DFT results

thermal ALD of PtSi on Si-terminated PtSi(011) (axes b < a < c) from Pt(MeCp)(CH3)3, then SiH3Cl, doses: 10 Pa for 2 s then 100 Pa for 10 s, with 5 s purges
functional: a mean-field microkinetic model on RPBE//rev-vdW-DF2 (worse than guessing on published processes)
remark: this model missed its lab check; growth from the precursor alone may be false; the model has no sink for the precursor's carbon, so any that stays limits growth; saturation is unsure, as dense layers rebuild the surface; no growth of PtSi; that may be false, as this functional puts deposition too far uphill
net number of Pt atoms deposited per unit area per cycle at 400 °C: 0.00 atoms/nm²
net number of Si atoms deposited per unit area per cycle at 400 °C: 0.00 atoms/nm²